1. LiCuIn4(211) (I422, #97): r²SCAN γ_surf 0.5 J/m²
2. Ruddlesden–Popper Ba3Zr2O7: r²SCAN+rVV10 elongation of the Wulff shape 1, equilibrium crystal shape (ECS) flatness 1.532, area fraction of the dominant facet family in the Wulff shape 43 %, area-averaged γ of the equilibrium crystal shape (ECS) 1.03 J/m², 5 nm particle formation energy -3.397 eV/atom, Wulff crystal sphericity 0.85
3. Ti3AuN(111) (Pm-3m, #221): r²SCAN γ_surf 2.4 J/m²
4. ScMoO4 (Pbcn, #60): r²SCANh calculated direct band gap 1.34 eV, density 4.97 g/cm^3, ΔE vs. competing phases 42 meV atom⁻¹